First-principles data

1. a free-standing (001) film of 6 cation layers cut from polar orthorhombic (Pca21) Hf0.5Zr0.5O2, polar axis c, Hf and Zr in alternate planes, in-plane lattice relaxed, with areas as cut, with 1 × (OH⁻ added on the positive face and H⁺ added on the negative face) per 26 Å² cell: r2SCAN on r2SCAN+rVV10 geometries (remark: not checked against measurements; rough, as the bare film leaves this phase) adsorption energy ΔE$_{ads}$ of H$_2$O on the bare slab, normalized per pair of surface charges added (negative if stabilizing) 0.761 eV
2. freestanding (111)-oriented film of cubic ZrO$_2$ (P$\bar{4}$3m, 5 cation layers thick), adsorbate density 4 H$_2$O/45 Å² on each face: r2SCAN+rVV10 (remark: this method missed its lab check; the film left that phase as it relaxed, and what it became depends on the search; the bare film was held to its symmetry) mean H$_2$O uptake energy per molecule, relative to the adsorbate-free film (negative if downhill) -1.228 eV
3. a free-standing (001) film of 6 cation layers cut from polar orthorhombic (Pca21) HfO2, polar axis c, with 1 × (O replaced by N on the positive face and H⁺ added on the negative face) per 26 Å² cell: PBEsol on r2SCAN+rVV10 geometries (remark: not checked against measurements; rough, as the bare film leaves this phase) energy change ΔE on adding charges to the faces of the bare film by uptake of NH$_3$ and loss of H$_2$O (per pair, negative when favoured) 2.703 eV